First-principles data

La₃BiIn₄O₁₂ (#6) / revTPSS (remark: doubtful: it includes the strain energy of another functional's geometry) / enthalpy of mixing ΔH_mix from the Pnma end members LaInO₃ and BiInO₃ 1.567 meV per atom
LaBi3In4O12 (Pm) / DFT (r2SCAN) / enthalpy of mixing ΔH_mix from the Pnma end members LaInO₃ and BiInO₃ 2.295 meV per atom